DFT results

* Si substituting for one Mo atom at a depth of 4.4 Å in Mo(110): r2SCAN+rVV10 on rescaled rev-vdW-DF2 geometries (remark: the same calculation in rev-vdW-DF2 missed its lab check on pure metals) reaction energy ΔE for host + Si(s) → Si-substituted host + Mo(s) -0.49 eV
* substitutional Pt on one Si site 2.5 Å below the Si-terminated (112) surface of tetragonal MoSi2: BEEF-vdW on rescaled rev-vdW-DF2 geometries (remark: the same calculation in rev-vdW-DF2 missed its lab check on pure metals) reaction energy ΔE for host + Pt(s) → Pt-substituted host + Si(s) 1.70 eV, energy of segregation from the corresponding site 4.4 Å deep to this site (negative if favorable) -0.56 eV
* W in place of one Ni atom 0.1 Å below the Ni/Si-terminated NiSi(010) surface, axes b < a < c: BEEF-vdW on rescaled rev-vdW-DF2 geometries (remark: the same calculation in rev-vdW-DF2 missed its lab check on pure metals) reaction energy for substituting W for Ni, consuming solid W and forming ferromagnetic solid Ni 2.07 eV, energy of segregation from the corresponding site 5.0 Å deep to this site (negative if favorable) -0.01 eV
* C in place of one N atom 2.4 Å below the N-terminated ε-TaN(10-11) surface: RPBE on rescaled rev-vdW-DF2 geometries (remark: the same calculation in rev-vdW-DF2 missed its lab check on pure metals) substitution energy (C taken from gaseous CH4 minus 2 H2, N returned to gaseous NH3 minus 3/2 H2) 1.55 eV
* substitutional Ti atom in the top layer of W(110): RPBE on rescaled rev-vdW-DF2 geometries (remark: the same calculation in rev-vdW-DF2 missed its lab check on pure metals) reaction energy ΔE for host + Ti(s) → Ti-substituted host + W(s) -0.93 eV, energy of segregation from the corresponding site 4.4 Å deep to this site (negative if favorable) -0.14 eV
* S substituting for one Ta atom at a depth of 4.6 Å in Ta(110): rev-vdW-DF2 (remark: this method missed its lab check on pure metals) substitution energy of S for Ta (S referenced to gas-phase H2S minus H2, Ta to solid Ta) 0.00 eV
* one N atom filling a single Ti vacancy 5.1 Å beneath the Si/Ti-terminated (0001) facet of Ti5Si3, N moves off-site on relaxation: r2SCAN+rVV10 on rescaled rev-vdW-DF2 geometries (remark: the same calculation in rev-vdW-DF2 missed its lab check on pure metals; the slab may have a lower magnetic state) N-on-Ti defect formation energy E_f (chemical potentials: gas-phase NH3 − 3/2 H2 for N, elemental solid for Ti) 0.91 eV
* single Ga_Al defect 1.1 Å beneath the Al-terminated Al3Ta(110) surface: rev-vdW-DF2 (remark: this method missed its lab check on pure metals) Ga-on-Al defect formation energy E_f (chemical potentials: gas-phase GaH3 − 3/2 H2 for Ga, elemental solid for Al) -1.44 eV, energy of segregation from the corresponding site 4.0 Å deep to this site (negative if favorable) 0.00 eV
* Mo in place of one Ru atom 4.2 Å below the Ru/Si-terminated CsCl-type RuSi(110) surface: BEEF-vdW on rescaled rev-vdW-DF2 geometries (remark: the same calculation in rev-vdW-DF2 missed its lab check on pure metals) reaction energy ΔE for host + Mo(s) → Mo-substituted host + Ru(s) 1.09 eV
* As substituting for one Rh atom at a depth of 4.3 Å in Rh(111): rev-vdW-DF2 (remark: this method missed its lab check on pure metals) As-on-Rh defect formation energy E_f (chemical potentials: gas-phase AsH3 − 3/2 H2 for As, elemental solid for Rh) -0.78 eV
* O in place of one Al atom 4.2 Å below the Al/Ni-terminated NiAl(110) surface, O relaxes off the site: RPBE on rescaled rev-vdW-DF2 geometries (remark: the same calculation in rev-vdW-DF2 missed its lab check on pure metals) substitution energy of O for Al (O referenced to gas-phase H2O minus H2, Al to solid Al) 3.81 eV
* indium incorporated at one Si lattice site 4.4 Å beneath the Si-terminated (111) surface of TiSi2 (C54), a < b < c setting: r2SCAN+rVV10 on rescaled rev-vdW-DF2 geometries (remark: the same calculation in rev-vdW-DF2 missed its lab check on pure metals; the clean surface is partly reconstructed) In-on-Si defect formation energy E_f (chemical potentials: gas-phase InH3 − 3/2 H2 for In, elemental solid for Si) -0.44 eV
* one W atom filling a single Ru vacancy 1.3 Å beneath the Al-terminated (100) facet of RuAl: RPBE on rescaled rev-vdW-DF2 geometries (remark: the same calculation in rev-vdW-DF2 missed its lab check on pure metals) reaction energy ΔE for host + W(s) → W-substituted host + Ru(s) 2.16 eV, energy of segregation from the corresponding site 4.3 Å deep to this site (negative if favorable) 0.90 eV
* Hf in place of one Cu atom 4.1 Å below the Cu(111) surface: RPBE on rescaled rev-vdW-DF2 geometries (remark: the same calculation in rev-vdW-DF2 missed its lab check on pure metals) reaction energy ΔE for host + Hf(s) → Hf-substituted host + Cu(s) 0.27 eV
* amorphous Ni60Nb40 with one Nb atom replaced by Ni, averaged over sites: RPBE on r2SCAN geometries (remark: not checked against measurements; a learned potential made the glass; only 2 sites gave a value) substitution energy with bulk Ni and bulk Nb as reference states 0.37 eV
* Ge in place of one Si atom in the top plane of the Si-terminated Mo3Si(110) surface: RPBE on rescaled rev-vdW-DF2 geometries (remark: the same calculation in rev-vdW-DF2 missed its lab check on pure metals) reaction energy ΔE for host + Ge(s) → Ge-substituted host + Si(s) 0.01 eV, energy of segregation from the corresponding site 3.2 Å deep to this site (negative if favorable) -0.70 eV
* F in place of one Al atom 4.0 Å below the Al-terminated Al3Ti(110) surface: RPBE on rescaled rev-vdW-DF2 geometries (remark: the same calculation in rev-vdW-DF2 missed its lab check on pure metals) F_Al defect formation energy with chemical potentials fixed by gas-phase HF minus ½ H2 for F and the elemental solid for Al 1.94 eV
* single Zn_Si defect in the first atomic layer of Co/Si-terminated CoSi(100): RPBE on rescaled rev-vdW-DF2 geometries (remark: the same calculation in rev-vdW-DF2 missed its lab check on pure metals; the clean slab may be magnetic) reaction energy ΔE for host + Zn(s) → Zn-substituted host + Si(s) 0.90 eV
* O in place of one Co atom 3.8 Å below the Si-terminated CoSi2(111) surface, O relaxes off the site: BEEF-vdW on rescaled rev-vdW-DF2 geometries (remark: the same calculation in rev-vdW-DF2 missed its lab check on pure metals; the thin clean slab is slightly more stable with its upper planes slid) ΔE_subst with H2O(g) → O + H2(g) as the O source and ferromagnetic Co(s) as the Co sink 2.13 eV
* Mo substituting for one Ru atom at a depth of 4.2 Å in Ru(0001): RPBE on rescaled rev-vdW-DF2 geometries (remark: the same calculation in rev-vdW-DF2 missed its lab check on pure metals) reaction energy ΔE for host + Mo(s) → Mo-substituted host + Ru(s) -0.21 eV
* one Ag atom filling a single Ir vacancy 3.5 Å beneath the Si-terminated (011) facet of IrSi, indexed with b < a < c: BEEF-vdW on rescaled rev-vdW-DF2 geometries (remark: the same calculation in rev-vdW-DF2 missed its lab check on pure metals) reaction energy ΔE for host + Ag(s) → Ag-substituted host + Ir(s) 1.62 eV
* C substituting for one Ir atom at a depth of 3.8 Å in Ir(100), C moves off-site on relaxation: RPBE on rescaled rev-vdW-DF2 geometries (remark: the same calculation in rev-vdW-DF2 missed its lab check on pure metals; the real surface reconstructs, unlike this one) energy cost of replacing one iridium atom by carbon, relative to gaseous CH4 less 2 H2 and to solid iridium 4.44 eV
* substitutional As atom in the top layer of Al(111): BEEF-vdW on rescaled rev-vdW-DF2 geometries (remark: the same calculation in rev-vdW-DF2 missed its lab check on pure metals) As-on-Al defect formation energy E_f (chemical potentials: gas-phase AsH3 − 3/2 H2 for As, elemental solid for Al) -0.67 eV, energy of segregation from the corresponding site 4.7 Å deep to this site (negative if favorable) -0.55 eV
* C in place of one Ta atom 4.2 Å below the Si-terminated TaSi2(10-12) surface, C relaxes off the site: r2SCAN+rVV10 on rescaled rev-vdW-DF2 geometries (remark: the same calculation in rev-vdW-DF2 missed its lab check on pure metals; a host atom moved far off its site; metastable, as the impurity lies lower away from the site) energy cost of replacing one tantalum atom by carbon, relative to gaseous CH4 less 2 H2 and to solid tantalum 6.94 eV